PBEsol run on Pt3BaSi2 (P6/mmm) finished: min. optical phonon freq. at Γ (imag. as negative) = -48.65 cm⁻¹